Simulation summary

r²SCAN run on Al2SbBi, (110) film, about 9 Å thick finished: ionization potential = 4.8 eV
r²SCAN+rVV10 run on tetragonal Ca4PbTe5 (I4/mmm), (110) facet, 9.5 Å film finished: ionization potential = 4.6 eV
r²SCAN+D3(BJ)-ATM run on Hf3Zr2Se10 (C2/m), sheet, 2 layers finished: ionization potential = 5.9 eV
HSE12 run on Pb2Sn4S3Se3 (P-3m1), (10-10) surface, 3.6 Å film finished: ionization potential = 5.1 eV
optB88-vdW run on tetragonal MgHfNi2Bi2 (I-42d), (110) facet, 4.4 Å film finished: ionization potential = 3.9 eV
HLE16 run on orthorhombic HfSi2C3 (Imm2), (100) facet, 6.4 Å film finished: ionization potential = 5.2 eV
r²SCAN+rVV10 run on CrCdO6I (P312), (11-20) surface, 10.2 Å film (remark: not the ground state) finished: ionization potential = 6.1 eV
r²SCAN+D3(BJ) run on orthorhombic ordered InSe0.5S0.5 (Pmn2_1), 2D sheet, 1 layer finished: ionization potential = 6.4 eV
LDA run on 16H polytype of cadmium diiodide (P6_3mc), 2D sheet, 2 layers finished: ionization potential = 6.4 eV
HISS run on Ba2MgS2I2 (I4/mmm), (100) surface, 7.4 Å film finished: ionization potential = 5.1 eV
LDA run on monoclinic TlHfS2F (P2_1/m), (010) facet, 7.3 Å film finished: ionization potential = 6.1 eV
HISS run on tetragonal Fr2PtH2 (I4/mmm), (100) facet, 8.8 Å film finished: ionization potential = 2.4 eV
HSE06 run on cubic CsNa2Bi (Fm-3m), (110) facet, 11.5 Å film finished: ionization potential = 2.5 eV
LDA run on orthorhombic ordered Mg0.5Zn0.5S (Pnma), (010) facet, 5.5 Å film finished: ionization potential = 5.9 eV
SCAN+rVV10 run on tetragonal Ag2CdSiS4 (I-42m), (100) facet, 8.3 Å film finished: ionization potential = 6.0 eV
HISS run on SrWO4, (010) film, about 12 Å thick (on the ordered crystal's own axes) finished: ionization potential = 8.7 eV
PBEsol run on orthorhombic Ba2CaS3 (Immm), (100) facet, 8.6 Å film finished: ionization potential = 4.0 eV
r²SCAN+D3(BJ) run on ScSbSe2Te (Cm), sheet, 2 layers (remark: doubtful) finished: ionization potential = 4.8 eV
r²SCAN run on monoclinic ordered K0.5Na0.5RuO3 (C2/c), (001) facet, 3.4 Å film (remark: not the ground state; doubtful) finished: ionization potential = 4.4 eV
LDA run on GeP (P-3m1), sheet, 2 layers finished: ionization potential = 4.9 eV
PBEsol run on orthorhombic LuInO3 (Pnma), (001) facet, 10.8 Å film finished: ionization potential = 5.9 eV
r²SCAN+D4 run on AsO2 (Pnma), sheet, 2 layers finished: ionization potential = 9.0 eV
TASK run on ZrTiSnS6 (R3), sheet, 1 layer finished: ionization potential = 7.0 eV
HISS+SOC run on monoclinic Ga2AlAs3 (Cc), (010) facet, 3.5 Å film finished: ionization potential = 6.1 eV